Formula; System; Functional; Remark; Desorption energy of the gaseous product [eV]
surface-fluorinated monoclinic HfO2(-111) (F coverage: 18.3 atoms/nm²); ligand transfer F* + Hhfac → hfac* + HF, which hands hfac to a top Hf atom (originally bonded to 5 F and 3 O), 1.31 nm² surface cell; HSE06-D3(BJ)//r2SCAN+rVV10; "not checked against measurements; includes a rearrangement after desorption; the starting site has a lower form; the surface is metastable, as it has a lower form"; -0.01
α-cristobalite SiO2(101) surface with 4.9 single silanols/nm²; etch step (*O)3SiCl + HF(g) + H2O(g) → (*O)2SiClF + *OH + H2O(g) (HF breaking the Si-O back bond, with H2O as the proton's relay), 1.63 nm² surface cell; r2SCAN+rVV10; "not checked against measurements; a better way to the gas may need less"; 0.53